Calculated properties

r2SCAN+rVV10 run on acetic acid adsorbed on bare tetragonal SrTiO3(001), SrO-ended, intact molecule, surface coverage 0.83 nm^-2 (remark: the real surface's reconstruction is left out; at best metastable, as a reacted form is lower in r2SCAN+rVV10) finished: shortest bond from adsorbate C to surface Sr = 3.05 Å, shortest bond from adsorbate O to surface Sr = 2.53 Å, shortest bond from adsorbate C to surface O = 1.37 Å, largest change in C-O bond length on adsorption = 0.224 Å, largest change in C-C bond length on adsorption = 0.039 Å, largest change in C-H bond length on adsorption = 0.012 Å